DFT results

PBEsol+SOC predicts that a (0001)-cut slab of Cu2Sn3 (film thickness ~13 Å) has a work function of 4.21 eV.
BLYP predicts that the (11-20) surface of HfZrN (P3m1) (14.5 Å film) has a work function of 2.80 eV.
r2SCAN+SOC gives a (110)-oriented surface of cubic MoV3 (Fm-3m, no. 225) (thickness t = 8.5 Å) a work function of 4.73 eV.
DFT (PBEsol) gives a (010)-oriented surface of α-P2W (thickness t = 9.4 Å) a work function of 4.89 eV.
DFT (PBEsol) gives the (001) surface of CrRu2 (C2/m) (12.0 Å film) a work function of 4.97 eV.
r2SCAN meta-GGA predicts that a (100)-oriented surface of tetragonal KMnSb (P4/nmm, no. 129) (thickness t = 4.5 Å) (remark: not the ground state) has a work function of 2.35 eV.
DFT (PBEsol) gives a (001)-oriented surface of monoclinic O3SiV (C2/c, no. 15) (thickness t = 7.4 Å) (remark: not the ground state) a work function of 4.42 eV.
r2SCAN meta-GGA gives a (110)-cut slab of SeTh (film thickness ~10 Å) a work function of 2.33 eV.
DFT-LDA gives the (100) surface of RbMnSe2 (I-4m2) (7.9 Å film) a work function of 4.32 eV.
HISS gives a (100)-oriented surface of orthorhombic Cu2GaPt5 (Pbam, no. 55) (thickness t = 8.1 Å) a work function of 5.05 eV.
DFT (PBEsol) gives a (100)-oriented surface of tetragonal Al3Ru4W (I4/mmm, no. 139) (thickness t = 4.2 Å) a work function of 4.87 eV.
HSE06 hybrid DFT predicts that a (101)-oriented surface of tetragonal Ru5Si4Ta (P4/mmm, no. 123) (thickness t = 8.6 Å) has a work function of 4.53 eV.
DFT (PBEsol) gives a (110)-oriented surface of tetragonal FePt4Rh5 (P4/mmm, no. 123) (thickness t = 7.7 Å) (remark: not the ground state) a work function of 5.38 eV.
DFT (PBEsol) gives a (001)-cut slab of AgMg6Pt5 (~14 Å thick ({101} of the parent tetragonal lattice), outermost Mg replaced by Cd) a work function of 4.60 eV.
HSE12 gives a (101)-oriented surface of tetragonal AuIn4Ni (P4/mmm, no. 123) (thickness t = 11.0 Å) a work function of 3.97 eV.
DFT (PBEsol) gives a (001)-oriented surface of monoclinic CoHf2Ni6 (C2/m, no. 12) (thickness t = 5.9 Å) a work function of 4.97 eV.
r2SCAN meta-GGA predicts that the (100) surface of CoPdNi (C2/m) (21.3 Å film) has a work function of 4.58 eV.
vdW-DF-cx predicts that the (10-11) surface of Sn4Bi2P (R-3m) (11.0 Å film) has a work function of 4.03 eV.
DFT (PBEsol) gives a (001)-oriented surface of tetragonal La4OZn2 (I4/mmm, no. 139) (thickness t = 7.3 Å) a work function of 2.40 eV.
DFT (PBEsol) gives the (100) surface of Mg7Sn (I4/mmm) (8.9 Å film) a work function of 3.75 eV.
r2SCAN meta-GGA predicts that a (110)-cut slab of Fe5O8 (around 10 angstroms thick, outermost oxygen swapped out for sulfur) (remark: doubtful) has a work function of 6.26 eV.
DFT (PBEsol) gives a (110)-oriented surface of orthorhombic NbReS2Te2 (Imm2, no. 44) (thickness t = 10.2 Å) a work function of 4.71 eV.
BEEF-vdW predicts that a (110)-cut slab of Nb4PtTa5 (film thickness ~9 Å, {110}-oriented with respect to the parent cubic axes) has a work function of 4.80 eV.
r2SCAN meta-GGA gives a (0001) film of TaNi3 (about 13 Å thick, with Cu for the outermost Ni) a work function of 4.65 eV.
r2SCAN meta-GGA predicts that a (100)-oriented surface of monoclinic Ag5Al3 (C2/m, no. 12) (thickness t = 4.6 Å) has a work function of 4.21 eV.
r2SCAN meta-GGA gives the (101) surface of SrNi4Sn2 (I4/mcm) (8.2 Å film) a work function of 3.66 eV.
HSE06 hybrid DFT predicts that a (111)-oriented surface of cubic Ag2BPd6 (Fm-3m, no. 225) (thickness t = 13.9 Å) has a work function of 4.74 eV.
r2SCAN meta-GGA predicts that a (110)-cut slab of RuV4W (around 8 angstroms thick, outermost ruthenium swapped out for osmium) has a work function of 4.84 eV.
r2SCAN+SOC gives a (001)-oriented surface of monoclinic Mo8NbW2 (C2/m, no. 12) (thickness t = 11.9 Å) a work function of 3.99 eV.
BEEF-vdW predicts that a (010) film of Ag5Cu (about 8 Å thick ({11-20} on the underlying hexagonal axes), with Zn for the outermost Ag) has a work function of 4.33 eV.
r2SCAN+rVV10 gives a freestanding sheet of rhombohedral Bi2GeS2Te2 (R3m, no. 160) (2-layer-thick film) (remark: doubtful) a work function of 3.93 eV.
DFT (PBEsol) gives a (100)-oriented surface of tetragonal AgBaMg (I4/mmm, no. 139) (thickness t = 11.8 Å) a work function of 2.95 eV.